Task: estimate the DFT (r2SCAN) result for Ba8MgSn7O16 (Cm).
Answer: r2SCAN-calculated ε_inf 5.18

Q: What does DFT (r2SCAN) give for ordered Mg0.25Hg0.75Te (I-42m)?
A: The r2SCAN-calculated ε_inf is 10.46.

Task: estimate the DFT (r2SCAN) result for Ba3Ga3NbSi2O14 (P321).
Answer: r2SCAN-calculated ε_inf 3.38

Task: estimate the DFT (r2SCAN) result for Ba(AsF6)(BF4) (Pnma).
Answer: r2SCAN-calculated ε_inf 1.91

Q: What does DFT (r2SCAN) give for La2Te4O11 (C2/c)?
A: The r2SCAN-calculated ε_inf is 4.24.

Q: What does DFT (r2SCAN) give for C6H4B2N2SeCl6 (C2/c)?
A: The r2SCAN-calculated ε_inf is 3.23.

Q: What does DFT (r2SCAN) give for NaSrBO3 (P21/c)?
A: The r2SCAN-calculated ε_inf is 2.80.

Q: What does DFT (r2SCAN) give for delafossite copper indium oxide?
A: The r2SCAN-calculated ε_inf is 4.98.

Q: What does DFT (r2SCAN) give for AgCdAlTe3 (Cc)?
A: The r2SCAN-calculated ε_inf is 7.69.

Task: estimate the DFT (r2SCAN) result for In2Se5 (C2/m).
Answer: r2SCAN-calculated ε_inf 9.37

Task: estimate the DFT (r2SCAN) result for PbZnB2O5 (C2).
Answer: r2SCAN-calculated ε_inf 3.66

Task: estimate the DFT (r2SCAN) result for SmY15O24 (C2).
Answer: r2SCAN-calculated ε_inf 3.77

Task: estimate the DFT (r2SCAN) result for BaGeO3 (barium metagermanate) (P2_1/c).
Answer: r2SCAN-calculated ε_inf 3.18

Q: What does DFT (r2SCAN) give for Cd3Zn2TeS4 (Imm2)?
A: The r2SCAN-calculated ε_inf is 6.13.

Q: What does DFT (r2SCAN) give for HgNi7C32O32 (R3)?
A: The r2SCAN-calculated ε_inf is 2.53.

Q: What does DFT (r2SCAN) give for CuIn5Te8 (C2)?
A: The r2SCAN-calculated ε_inf is 9.77.

Task: estimate the DFT (r2SCAN) result for Cu2BeSiTe4 (I-4).
Answer: r2SCAN-calculated ε_inf 10.48

Task: estimate the DFT (r2SCAN) result for KLi2PS4 (I-42m).
Answer: r2SCAN-calculated ε_inf 3.90

Q: What does DFT (r2SCAN) give for FeSi-type ruthenium monosilicide?
A: The r2SCAN-calculated ε_inf is 34.17.

Q: What does DFT (r2SCAN) give for Rb3GeTe3 (C2/c)?
A: The r2SCAN-calculated ε_inf is 5.02.

Task: estimate the DFT (r2SCAN) result for KBe4P3 (P4/mmm).
Answer: r2SCAN-calculated ε_inf 7.21

Task: estimate the DFT (r2SCAN) result for K2ZnTe2 (Ibam).
Answer: r2SCAN-calculated ε_inf 4.54

Q: What does DFT (r2SCAN) give for Bi10Mo3O24 (C2)?
A: The r2SCAN-calculated ε_inf is 5.14.

Task: estimate the DFT (r2SCAN) result for Ca5Al2Sb6 (Pbam).
Answer: r2SCAN-calculated ε_inf 11.85